When the (110) facet of MoMn2Ga in P4/mmm (6.3 Å thick layer) is calculated with PBEsol (remark: doubtful), the γ_surf is 2.16 J m⁻².
We ran PBEsol on Cs2RbCr3Se6 in Cm and found that its compression modulus is 48 GPa.
When the (110) facet of TiTaMo2 in P4mm (11.1 Å thick layer) is calculated with HSE06, the DOS within ~0.2 eV of EF is 0.691 states/eV per atom.
We ran r2SCAN+rVV10 on a Zn-for-Tl substitution in PdAgTl2Cl6 in Fm-3m (on 1 of 8 sublattice sites) (remark: doubtful) and found that its DOS within ~0.4 eV of EF is 0.314 states/eV per atom.
We ran r2SCAN+rVV10 on MnCoNiSe3 in P21/m (remark: doubtful) and found that its calculated band gap is 0.00 eV.
We ran r2SCAN on CdHg4STe4 in Imm2 and found that its formation energy per atom is -0.27 eV/atom.
We ran MACE-MPA-0+D3(BJ) (machine-learned potential) on K2Li2SnTe4 in Fmm2 and found that its formation energy per atom is -0.80 eV/atom.
We ran HSE06 on a Sn-for-Ga substitution (next to 3 As and 1 P) in Ga3Al2P2As3 in C2 (on 1 of 9 sublattice sites) (remark: doubtful: the cell isn't fully relaxed) and found that its substitutional energy is 2.03 eV.
When the (110) facet of Zr4Ag in I4/m (15.1 Å thick layer) is calculated with PBEsol, the electron work function is 3.45 eV.
We ran SevenNet-0 (machine-learned potential) on TiIrCoSi in F-43m (remark: not the ground state) and found that its elastic tensor component C11 is 214.9 GPa, its elastic tensor component C12 is 221.7 GPa and its elastic tensor component C44 is 15.93 GPa.
When a Pd-for-Hf substitution in B1 hafnium(III) nitride (on 1 of 16 sublattice sites) is calculated with r2SCAN, the cell length a is 4.542 Å, the mean dopant–neighbour distance over the 6 closest atoms is 2.436 Å and the relative change in volume per atom is 1.122 %.
When the (110) surface of PbBiO2Cl in Cmcm (5.1 Å film) is calculated with HSE06, the ionization potential (IP) is 5.99 eV.